Q: What does r²SCAN give for a neutral Sb vacancy (next to 6 Sb) in SnSb3 (Pmm2) (32-atom cell)?
A: The mean outward shift of the defect site's first shell of neighbours is -0.172 Å and the largest shift of a host atom is 0.514 Å.

Q: What does r²SCAN give for the point defect V_O× (site 3 of 4) in Al2La3O9Ti (Cmmm) (cell size N_atoms = 30)?
A: The mean outward shift of the defect site's first shell of neighbours is 0.045 Å and the largest shift of a host atom is 0.149 Å.